At the vdW-DF2 level, Bi_Se in ordered ZnS0.5Se0.5 (R3m, No. 160) (Bi doping level: 14.3%) (remark: doubtful: the moment doesn't fit the electron count, so bands are partly filled on this k-mesh) shows a theoretical largest gap near EF of 0.777 eV and a theoretical energy separation between the highest filled and lowest empty states of 0.000 eV.